Computed values

MACE-MPA-0+D3(BJ) (machine-learned potential) gives AuLi4I2Cl [No. 10] a mean atomic volume of 21.5 Å³/atom. DFT-PBEsol predicts that Ga2Zn2Pt2Ag [No. 166] has a ρ(300 K) of 11.4 μΩ cm. r²SCAN+SOC predicts that HgCs2Br [No. 63] has a mean atomic volume of 50.4 Å³/atom. HISS+SOC predicts that L12 Co3Ta [No. 221] has a min. optical phonon freq. at Γ (imag. as negative) of 184.5 cm-1.